formula & symmetry & method & calculated smallest direct gap [eV] \\
\hline
SiSn & P6_3mc, #186 & B3PW91 & 1.217 \\